DFT-LDA run on SiC7 in P-43m, (001)-plane biaxial strain: -1% finished: calculated band gap = 2.84 eV
SevenNet-l3i5 (machine-learned potential) run on Cs2FeGaS4 in C2, +3% biaxial strain in the (001) plane finished: volume = 33.5 Å³ per atom
r²SCAN+D3(BJ) run on AuCu2Sn3 in Cm finished: volume = 19.7 Å³ per atom
r²SCAN run on Cs2AuTlI6 in P4/mmm finished: energy of formation = -1.03 eV per atom
PBE+D3 run on Sn2Ge5Si in Aem2 finished: volume = 26.5 Å³ per atom
GGA-PBEsol run on TaVF in Cm, (001)-plane biaxial strain: +2% finished: volume = 13.7 Å³ per atom
HSE03 run on V6O13 in C2/m, -1.5% biaxial strain in the (001) plane finished: calculated band gap = 0.00 eV [experimental value: unstrained V6O13 (phase not stated): band gap = 0.12 eV (100 K, insulating phase, approximate, angle-integrated photoemission gap, soft X-ray photoemission)]
GGA-PBEsol run on GeBi2Te4 in I-4m2 finished: lattice constant a = 6.125 Å, lattice constant c = 12.03 Å, density = 7.364 g/cm³, mean distance to the nearest neighbour = 2.997 Å [experimental value: GeBi2Te4 (trigonal, R-3m): density = 7.512 g/cm³ (X-ray density)]
r²SCAN run on titanium monosilicide in Cmmm, shear strain of +3.38% between the [010] and [001] directions finished: calculated band gap = 0.00 eV [experimental value: unstrained TiSi (Pnma): band gap = 0 eV (metallic, no gap)]
GGA-PBE run on YScSi2O7 in C2, -1.5% biaxial strain in the (001) plane finished: hole mass (harmonic mean over directions) = 2.622 m_e, energy relative to the unstrained cell = 4.062 meV/atom, mean in-plane stress, positive in tension = -3.365 GPa
DFT-LDA run on ordered Ta0.75Nb0.25C in C2/m, +3% equibiaxial strain in (001), other strain components zero finished: calculated band gap = 0.00 eV
SevenNet-0 (machine-learned potential) run on Y3Sc2AlN6 in Cm finished: energy of formation = -1.62 eV per atom